Simulation summary

| Compound | System | Method | Remark | A_iso(⁶⁹Ga) [MHz] | Ga-69 dipolar hyperfine constant A_dip (A∥ = A_iso + 2A_dip) [MHz] |
|---|---|---|---|---|---|
| GaN (gallium(III) nitride) | F interstitial next to Ga-site Mn, charge +1, spin 1, about Cs symmetry, nucleus: Ga with 4 N at 1.92 to 1.97 Å, 3.22 Å from the atom with the most spin, mean of 2 alike | PBEsol on HSE06 geometries | may be spin-contaminated; the isotropic part lacks core polarization | 21.1 | 1.34 |